DFT results

We ran r²SCAN on GaScSrGeO₆ (P2₁/c, no. 14) and found that its net spin moment is 0.00 Bohr magnetons per atom.